According to r²SCAN, ordered Hf0.5Zr0.5NbO4 (space group Cm) has a mean bond length between the Nb site and its 6 nearest neighbours of 2.067 Å.
According to r2SCAN+D3(BJ), C14H4S12 (space group P-1) (at a pressure of 2 GPa) has a maximum distance from C to its first-shell neighbors of 1.353 Å and a ΔV/V0 of -10.22 %.
At the rev-vdW-DF2 level, SSe3Sn3Te2 (space group P3m1) (P3m1 chemical order, 0% hetero-pairs) shows a DOS within ~0.4 eV of EF of 0.365 states/eV per atom and an energy relative to the P3m1 ordering with 25% unlike pairs of 0.055 meV/atom.
At the PBEsol level, O6RuSr3 (space group C2/m) (uniaxial strain ∥ [100]: -1%) shows a DOS within ~0.2 eV of EF of 0.488 states/eV per atom, a spin polarization near the Fermi level of 92.99 %, a largest on-site spin moment of 1.271 Bohr magnetons, an energy relative to the unstrained structure of 0.690 meV/atom and a longitudinal stress in uniaxial tension (+) or compression (−) of -1.419 GPa.
According to PET-OMAD-S (machine-learned potential), AgAuGe4La4 (space group Cm) has an average volume per atom of 24.3 Å³ per atom.
As measured, unstrained P2Zn3 (tetragonal, P42/nmc) has a band gap of 1.5 eV (direct). According to PBEsol, α-P2Zn3 (space group P42/nmc) (uniaxial [001] strain of +2.4%, laterally clamped) has a calculated band gap Eg of 0.23 eV.
According to PBEsol, Ta5C3P2 (space group R-3m) (-3% uniaxial strain along [0001]) has a DOS within ~0.2 eV of EF of 0.313 states/eV per atom, an energy relative to the unstrained structure of 11.81 meV/atom and a longitudinal stress in uniaxial tension (+) or compression (−) of -9.803 GPa.
Measurements on RuSi (phase not stated) find a formation enthalpy of -84.098 kJ/mol. According to LDA, RuSi (space group P63/mmc) (remark: doubtful: it includes the strain energy of another functional's geometry) has an E_form of -0.42 eV per atom.
At the r2SCAN+D3(BJ) level, Bi2In2Sb2Te9 (space group C2/m) shows a cell parameter a of 22.35 Å, a unit-cell parameter b of 4.310 Å, a lattice parameter c of 10.56 Å, a crystal density of 6.822 g cm⁻³, a mean NN distance of 2.984 Å and a β (conventional cell) of 102.5 degrees.
According to r2SCAN+D3(BJ)-ATM, C2H6ISb (space group Pbca) has an average volume per atom of 14.8 Å³ per atom.
According to optB86b-vdW, AsSb2Se4 (space group R-3m) has a calculated band gap Eg of 0.00 eV.
At the MS-PBEl level, TiNb7 (space group P4/mmm) shows a DOS within ~0.2 eV of EF of 1.628 states/eV per atom.
At the PBEsol level, Fe5NiPt4 (space group Pmmm) shows a cell parameter a of 2.663 Å, a unit-cell parameter b of 3.676 Å, a lattice parameter c of 13.23 Å, a crystal density of 14.34 g cm⁻³, a mean NN distance of 2.564 Å and a shortest Ni–neighbor distance in the first coordination shell of 2.540 Å.
According to r²SCAN, GeMoSi (space group P3212) ((11-20) in-plane biaxial strain of +1.5%) has an average volume per atom of 14.5 Å³ per atom.
According to DD-PBE0, C14H14N4O4 (space group P-1) (+1.5% biaxial strain in the (100) plane) has a calculated band gap Eg of 4.90 eV.
According to r²SCAN, GeZn3 (space group P63/mmc) has a DOS within ~0.2 eV of EF of 0.314 states/eV per atom.
According to HSE06, NiPt2Cu3 (space group Pmmm) has a DOS within ~0.2 eV of EF of 0.323 states/eV per atom, a spin polarization near the Fermi level of -31.41 % and a largest on-site spin moment of 1.343 Bohr magnetons.
According to MACE-MPA-0 (machine-learned potential), CaCuRuSi2 (space group F222) (atomic ordering with I-4m2 symmetry) has an average volume per atom of 16.6 Å³ per atom.
At the r²SCAN level, cubic perovskite AgNiF3 (space group Pm-3m) shows a largest on-site spin moment of 1.707 Bohr magnetons.
At the r²SCAN level, AsW (space group Cmcm) shows a bulk modulus of 210 GPa.
At the r²SCAN level, ordered In0.25Al0.75P0.25As0.75 (space group Pmm2) (uniaxial strain ∥ [001]: -0.8%) shows an average volume per atom of 23.4 Å³ per atom.
At the OFR2 level, Al2BIn3P6 (space group P3m1) (at a pressure of 3 GPa) shows an average volume per atom of 20.7 Å³ per atom.
At the r²SCAN level, wolframite-type InVO4 (space group P2/c) (+2.4% biaxial strain in the (001) plane, other dimensions held) shows a me* of 2.13 m0.
At the HSE06 level, CaCdMg2SeTe3 (space group Cmcm) shows an average volume per atom of 26.9 Å³ per atom.